| compound | space group | case | functional | remark | result |
|---|---|---|---|---|---|
| GaAl4N3As2 | R3m | - | LDA | - | average DOS within approximately ±0.2 eV of the Fermi level 0.241 states/eV per atom |
| Ga7AlAs7P | R3m | - | PET-MAD-S 1.6+D3(BJ) (machine-learned potential) | - | stiffness matrix element C44 37.16 GPa; isotropic Poisson ratio (VRH) 0.244; empirical Vickers hardness estimate 6.326 GPa; polycrystalline longitudinal sound velocity 4.967 km s⁻¹; transverse acoustic velocity v_T in polycrystalline form 2.889 km s⁻¹; θ_D from the mean sound velocity 339.9 K |
| In2GaN3 | P-3m1 | at 5 GPa | WC | - | calculated energy band gap 0.5 eV |
| LaZnPN | R3m | - | HSE06 | without LO-TO splitting | maximum zone-center phonon frequency (no LO-TO splitting) 565 cm^-1 |